Simulation summary

r²SCAN predicts that K3InF6 (Pn-3) has a F 2p electron count per atom (filled states) of 5.7 and an occupied F 2p band centre relative to the VBM of -0.71 eV.
r²SCAN gives BaIr$_{2}$Cu (#160) a B$_{0}$ of 96 GPa.